First-principles data

Formula; Symmetry; Theory; Remark; Magnetization M [μ_B/atom]
Cu4GaNbO8; I-4m2; DFT-LDA; doubtful: the run may have ended in a false, metastable or unconverged electronic or spin state; 0.00